DFT results

| crystal | system | functional | remark | result |
|---|---|---|---|---|
| amorphous SiO2 with 4.1 OH per nm² | reaction O-H* + MoCl5 → O-MoCl4* + HCl at a full inhibitor layer of methanesulfonic acid (bound by MeSO3H + OH* → CH3SO3* + H2O; 3.4 per nm²), less one molecule per cell,, 1.45 nm² cell, gas at 10 Pa | transition-state theory on r2SCAN+rVV10 | not checked against measurements; an unconfirmed saddle; one patch of a glass that a learned potential made; the separated products may be too high; the slab has a lower form; with estimated vibrations | log10 of the net rate per site in s⁻¹ at 250 °C, ignoring competing reactions -9.5; log10 of the net rate per site in s⁻¹ at 400 °C, ignoring competing reactions -7.6; log10 of the net rate per site in s⁻¹ at 550 °C, ignoring competing reactions -6.4 |
| amorphous Al2O3 surface with an OH density of 7.2 nm⁻² | reaction O-H* + AlMe2(OiPr) → O-AlMe2* + iPrOH (AlMe2(OiPr) = isopropoxodimethylaluminium), lateral cell area 1.11 nm², under 10 Pa of gas | transition-state theory on ωB97M-V//r2SCAN+rVV10 | r2SCAN+rVV10 missed its lab check on sticking probabilities; an unconfirmed saddle; includes a surface proton's move; one patch of a glass that a learned potential made; the slab has a lower form; with estimated vibrations | log10 of the net rate per site in s⁻¹ at 150 °C, ignoring competing reactions 4.4; log10 of the net rate per site in s⁻¹ at 250 °C, ignoring competing reactions 4.3; log10 of the net rate per site in s⁻¹ at 350 °C, ignoring competing reactions 4.3; log10 of the net rate per site in s⁻¹ at 450 °C, ignoring competing reactions 4.3 |
| amorphous Si3N4 with 4.3 NH2 and 4.3 NH per 100 Å² of surface | reaction N-H* + HfCpCl3 → N-Hf(C5H5)Cl2* + HCl (HfCpCl3 = trichloro(cyclopentadienyl)hafnium) at a full inhibitor layer of acetic acid (bound by AcOH + NH2* → C2H3O2* + NH3; 4.3 per nm²), lateral cell area 1.16 nm², under 10 Pa of gas | transition-state theory on r2SCAN+rVV10 | not checked against measurements; its edge-sharing tetrahedra may be unusually reactive; one patch of a glass that a learned potential made; the slab has a lower form; with estimated vibrations | log10 of the net rate per site in s⁻¹ at 150 °C, ignoring competing reactions -12.9; log10 of the net rate per site in s⁻¹ at 250 °C, ignoring competing reactions -11.2; log10 of the net rate per site in s⁻¹ at 350 °C, ignoring competing reactions -10.0 |
| Cu2O(100) with 5.6 bridging OH per nm² (a model of copper's native oxide) | reaction RuCpEt(CO)2 → Ru(C5H5)(CO)2* + Et* (RuCpEt(CO)2 = dicarbonyl(cyclopentadienyl)(ethyl)ruthenium), 1.43 nm² cell, gas at 10 Pa | transition-state theory on rev-vdW-DF2//r2SCAN+rVV10 | this method missed its lab check on sticking probabilities; the path runs on past a lower product; the product can fall back, so it assumes a further step that takes 1 s; the saddle covers only part of the step; with estimated vibrations | log10 of the net rate per site in s⁻¹ at 150 °C, ignoring competing reactions -21.9; log10 of the net rate per site in s⁻¹ at 250 °C, ignoring competing reactions -20.5; log10 of the net rate per site in s⁻¹ at 350 °C, ignoring competing reactions -19.6; log10 of the net rate per site in s⁻¹ at 450 °C, ignoring competing reactions -19.0 |
| hydroxylated (-111) surface of monoclinic ZrO2, with 4.5 bridging OH groups per nm² | reaction O-H* + HfCl4 → O-HfCl3* + HCl at a full inhibitor layer of ethanol (bound by EtOH + OH* → C2H5O* + H2O; 4.5 per nm²), less one molecule per cell,, lateral cell area 1.33 nm², under 10 Pa of gas | transition-state theory on rev-vdW-DF2//r2SCAN+rVV10 | not checked against measurements; from a constrained structure, not a true saddle; the true top may be higher; with estimated vibrations | log10 of the net rate per site in s⁻¹ at 150 °C, ignoring competing reactions 4.1; log10 of the net rate per site in s⁻¹ at 250 °C, ignoring competing reactions 4.1; log10 of the net rate per site in s⁻¹ at 350 °C, ignoring competing reactions 4.1 |
| clean amorphous HfO2 | reaction BuSH → SBu* + H* (by S-H scission; BuSH = butanethiol), lateral cell area 1.19 nm², under 10 Pa of gas | transition-state theory on optB88-vdW//r2SCAN+rVV10 | r2SCAN+rVV10 missed its lab check on sticking probabilities; no saddle was found; one patch of a glass that a learned potential made; the product can fall back, so it assumes a further step that takes 1 s | log10 of the net rate per site in s⁻¹ at 150 °C, ignoring competing reactions 4.4; log10 of the net rate per site in s⁻¹ at 250 °C, ignoring competing reactions 4.3; log10 of the net rate per site in s⁻¹ at 350 °C, ignoring competing reactions 2.2; log10 of the net rate per site in s⁻¹ at 450 °C, ignoring competing reactions 0.0 |
| bare W(110) | reaction Ru(tmm)(CO)3 → C7H5O3Ru* + H* (by C-H scission; Ru(tmm)(CO)3 = tricarbonyl(trimethylenemethane)ruthenium) at a full inhibitor layer of ethanol (bound by EtOH → C2H5O* + ½ H2; 6.7 per nm²), less one molecule per cell,, 1.48 nm² cell, gas at 10 Pa | transition-state theory on optB88-vdW//r2SCAN+rVV10 | not checked against measurements; assumes that the H is carried off; other bonds change too; the inhibitors move aside, over an unknown barrier; the reference layer relaxed to a lower form; with estimated vibrations | log10 of the net rate per site in s⁻¹ at 150 °C, ignoring competing reactions -7.6; log10 of the net rate per site in s⁻¹ at 250 °C, ignoring competing reactions -6.8; log10 of the net rate per site in s⁻¹ at 350 °C, ignoring competing reactions -6.2 |
| amorphous Ta2O5 surface with an OH density of 4.7 nm⁻² | reaction O-H* + Mo(NtBu)2(NMe2)2 → O-Mo(NtBu)(NHtBu)(NMe2)2* (Mo(NtBu)2(NMe2)2 = bis(tert-butylimido)bis(dimethylamido)molybdenum), lateral cell area 1.27 nm², under 10 Pa of gas | transition-state theory on r2SCAN+rVV10 | this method missed its lab check on sticking probabilities; a lower, reacted state exists; crowded by its periodic images; one patch of a glass that a learned potential made; the product can fall back, so it assumes a further step that takes 1 s; the slab has a lower form; with estimated vibrations | log10 of the net rate per site in s⁻¹ at 150 °C, ignoring competing reactions 0.7; log10 of the net rate per site in s⁻¹ at 250 °C, ignoring competing reactions -0.1; log10 of the net rate per site in s⁻¹ at 350 °C, ignoring competing reactions -2.9; log10 of the net rate per site in s⁻¹ at 450 °C, ignoring competing reactions -5.0 |
| bare TiN(100) | reaction [C4H9S]* + MoCp2H2 → H* + [C4H9S]MoH(C5H5)2 (MoCp2H2 = bis(cyclopentadienyl)dihydridomolybdenum) at a full inhibitor layer of butanethiol (bound by BuSH → C4H9S* + ½ H2; 5.6 per nm²), 1.78 nm² cell, gas at 10 Pa | transition-state theory on rev-vdW-DF2//r2SCAN+rVV10 | not checked against measurements; from a constrained structure, not a true saddle; the final products' energy is unknown; the reference layer relaxed to a lower form; with estimated vibrations | log10 of the net rate per site in s⁻¹ at 150 °C, ignoring competing reactions -52.6; log10 of the net rate per site in s⁻¹ at 250 °C, ignoring competing reactions -42.7; log10 of the net rate per site in s⁻¹ at 350 °C, ignoring competing reactions -36.0 |
| clean Cu(111) | reaction Zr(NMe2)4 → Zr(NMe2)3* + NMe2* (Zr(NMe2)4 = tetrakis(dimethylamido)zirconium) at a full inhibitor layer of acetylacetone (enol) (bound by Hacac → C5H7O2* + ½ H2; 2.7 per nm²), lateral cell area 1.48 nm², under 10 Pa of gas | transition-state theory on optB88-vdW//r2SCAN+rVV10 | not checked against measurements; a higher saddle may lie on the way; a product has no bond to the surface, and might desorb; from a constrained structure, not a true saddle; includes a rearrangement of the surface; the inhibitors move aside, over an unknown barrier; with estimated vibrations | log10 of the net rate per site in s⁻¹ at 150 °C, ignoring competing reactions -6.8; log10 of the net rate per site in s⁻¹ at 250 °C, ignoring competing reactions -6.7; log10 of the net rate per site in s⁻¹ at 350 °C, ignoring competing reactions -6.5 |
| bare Ru(0001) | reaction SiH2(NEt2)2 → SiH(NEt2)2* + H* (SiH2(NEt2)2 = bis(diethylamino)silane) at a full inhibitor layer of (dimethylamino)trimethylsilane (bound by SiMe3(NMe2) → SiC5H14N* + ½ H2; 1.9 per nm²), 1.57 nm² cell, gas at 10 Pa | transition-state theory on optB88-vdW//r2SCAN+rVV10 | not checked against measurements; from a constrained structure, not a true saddle; the inhibitors move aside, over an unknown barrier; the rate leaves out the wait in a deeper state, so may be far too fast; the top may be a constrained point on the way into the layer; with estimated vibrations | log10 of the net rate per site in s⁻¹ at 150 °C, ignoring competing reactions -0.8; log10 of the net rate per site in s⁻¹ at 250 °C, ignoring competing reactions -1.2; log10 of the net rate per site in s⁻¹ at 350 °C, ignoring competing reactions -1.5 |
| clean Mo(110) | reaction [C5H13O2Si]* + Hf(NMe2)4 → NMe2* + [C5H13O2Si]Hf(NMe2)3* (Hf(NMe2)4 = tetrakis(dimethylamido)hafnium) at a full inhibitor layer of trimethoxy(propyl)silane (bound by Si(nPr)(OMe)3 → SiC5H13O2* + CH2O* + ½ H2; 2.0 per nm²), lateral cell area 1.54 nm², under 10 Pa of gas | transition-state theory on r2SCAN+rVV10 | not checked against measurements; a product has no bond to the surface, and might desorb; an unconfirmed saddle; other bonds change too; with estimated vibrations | log10 of the net rate per site in s⁻¹ at 150 °C, ignoring competing reactions -24.0; log10 of the net rate per site in s⁻¹ at 250 °C, ignoring competing reactions -20.6; log10 of the net rate per site in s⁻¹ at 350 °C, ignoring competing reactions -18.7 |